Computed values

HSE06-D3(BJ)//r2SCAN+rVV10 predicts that the reaction HfCl3* + F* + SiCl4(g) → HfCl4* + SiFCl3(g) at a top Hf atom (originally bonded to 6 F; already out on the surface, 6.3 Å from its lattice site) on fluorinated monoclinic HfO2(-111), with 18.3 F per nm² (in a rebuilt form of the surface, 1.31 nm² cell) (remark: not checked against measurements; a state may be metastable; includes a rearrangement of the surface; the surface has many rebuilt forms, and lower ones may exist; the surface is metastable, as it has a lower form) has a reaction energy of the ligand's uptake of -0.07 eV.

RPBE//r2SCAN+rVV10 gives the reaction ZrBr3* + F* + SiBr4(g) → ZrBr4* + SiFBr3(g) at a top Zr atom (originally bonded to 6 F) on β-ZrF4 (-111) surface (simulation cell with a 1.80 nm² cross-section parallel to the surface) (remark: not checked against measurements; a state may be metastable) a reaction energy of the ligand's uptake of 0.96 eV.

ωB97M-V//r2SCAN+rVV10 gives the reaction Al* + F* + SiI4(g) → AlI* + SiFI3(g) at a top Al atom (originally bonded to 6 F) on α-AlF3(01-12) at its sixfold site (1.92 nm² cell) (remark: not checked against measurements) a reaction energy of the ligand's uptake of -0.12 eV.

ωB97M-V//r2SCAN+rVV10 gives the reaction Hf(tfac)* + F* + Htfac(g) → Hf(tfac)2* + HF(g) (tfac = trifluoroacetylacetonate) at a top Hf atom (originally bonded to 6 F) on HfF4(100) facet (simulation cell with a 1.52 nm² cross-section parallel to the surface) (remark: not checked against measurements; a state may be metastable) a reaction energy of the ligand's uptake of -0.24 eV.